First-principles data

[PBE0-D3(BJ)//ωB97X-D3(BJ)] the gas-phase dissociative ionization e⁻ + Al(SiMe3)Cl → Al(SiMe3) + Cl⁺ + 2 e⁻ (remark: not checked against measurements): thermochemical onset at 0 K = 17.13 eV
[B2GP-PLYP-D3(BJ)//ωB97X-D3(BJ)] Cl atom elimination from CHF₂Cl upon gas-phase electron capture to leave the CHF₂⁻ anion (remark: not checked against measurements): thermochemical onset at 0 K = 2.93 eV